{"compound": "CSi7", "space_group": "R3", "method": "GFN1-xTB (tight binding)", "V/N [Å³/atom]": 17.3}
{"compound": "wurtzite SiC", "system": "+2.25% [11̄00]/[0001] shear strain", "method": "PBE", "average electron effective mass [m₀]": 0.36, "lab value": "unstrained SiC (phase not stated): electron mass = 0.6 m_e"}
{"compound": "orthorhombic C2 Ta1 W1", "space_group": "Pmm2, no. 25", "method": "r2SCAN", "ΔHf [eV per atom]": -0.23}
{"compound": "CoAg", "space_group": "P-6m2", "system": "-3% uniaxial strain along [11-20]", "method": "WC", "theoretical energy band gap [eV]": 0.00}